Computed values

Compound  Space group  Case  Functional  Theoretical direct gap E$_{g}$,dir [eV]
MgZn$_{7}$S$_{6}$Se$_{2}$  P3m1, No. 156  -  PBEsol+D3(BJ)  1.494
GeSi$_{3}$O$_{8}$  C2, No. 5  (001) biaxial strain, ε = +1%  HSE06@PBE  6.799